hybrid DFT (HSE06) predicts that rhombohedral Bi4Te3Se3 in R3m has a calculated electronic band gap of 0.68 eV.

hybrid DFT (HSE06) predicts that Ca3SbN in Pm-3m has a calculated electronic band gap of 1.09 eV.

hybrid DFT (HSE06) predicts that orthorhombic Mg3MoN4 in Pmn21 has a calculated electronic band gap of 4.27 eV.

hybrid DFT (HSE06) predicts that orthorhombic Dy3GaO6 in Cmc21 (remark: 4f levels left out) has a calculated electronic band gap of 5.35 eV.